DFT results

Crystal	Symmetry	Case	Method	Computed E$_{g}$ [eV]
hexagonal SiSn	P6$_{3}$mc, hexagonal	(0001) plane strained biaxially by +3%, remaining dimensions unchanged	mBJ	0.3